{"compound": "WGeSi", "space_group": "P4/nmm", "system": "(100) surface, 6.5 Å film", "method": "PET-MAD-S 1.6 (machine-learned potential)", "surface energy σ [J/m2]": 2.41}
{"compound": "alpha-NaFeO2", "system": "(11-20) face, 9.2 Å film", "method": "GGA-PBE", "remark": "not the ground state", "surface energy σ [J/m2]": 0.55}